Computed values

When the iron telluride FeTe (P63/mmc, hexagonal) is calculated with SevenNet-l3i5 (machine-learned potential), the ΔEf is 0.00 eV/atom.
We ran LDA on AlAs3Ga3P (Pm, monoclinic) (remark: doubtful: it includes the strain energy of another functional's geometry) and found that its ΔEf is -0.37 eV/atom.